We ran HSE06 on a defect pair of H at an interstitial site and a vacant O site in alpha-alumina (charge 0, spin 1/2, about C1 symmetry, nucleus: O with 4 Al at 1.85 to 1.96 Å, 1.87 Å from the atom with the most spin) (remark: this charge is never the stable one) and found that its net p spin on the atom (in its PAW sphere) is 0.015 electrons.
When a defect pair of Cu at an interstitial site and N substituting for O in alpha-quartz silica (charge +1, spin 1/2, about C1 symmetry, nucleus: N with 2 Si at 1.68 Å and 1 Cu at 1.82 Å, part of the defect, 1.82 Å from the atom with the most spin) is calculated with HSE06, the net p spin on the atom (in its PAW sphere) is 0.138 electrons.
We ran HSE06 on N substituting for O in ferroelectric orthorhombic hafnium oxide (charge 0, spin 1/2, on the O site with 3 Hf at a mean 2.10 Å, about C1 symmetry, nucleus: O with 3 Hf at 2.03 to 2.14 Å, 2.81 Å from the atom with the most spin) (remark: the electron may be partly the host's own) and found that its net p spin on the atom (in its PAW sphere) is 0.019 electrons.